Cu diffusion along the Σ11 (113)[1-10] symmetric tilt grain boundary in fcc Rh; RPBE (remark: the same calculation in r2SCAN missed its lab check); energy of the segregated solute minus that at its most stable site in bulk Rh -0.12 eV